DFT results

| formula | case | functional | remark | log10 of the uptake rate on W(110) over that on Si3N4 (150 °C) | log10 of the uptake rate on W(110) over that on Si3N4 (250 °C) |
|---|---|---|---|---|---|
| bare W(110) versus amorphous Si3N4 with 4.3 NH2 and 4.3 NH per nm² | initial uptake of bis(cyclopentadienyl)dihydridomolybdenum after the inhibitor aniline (100 Pa; a full layer wherever it stays), precursor at 10 Pa | transition-state theory on r2SCAN+rVV10 (no better than guessing on published processes) | this method missed its lab check on sticking probabilities; first steps on ideal surfaces, not a film's selectivity; one patch of a glass that a learned potential made; the slab has a lower form; this approach missed its lab check on selectivity; uptake on W(110) may be too high | 21.8 | 18.7 |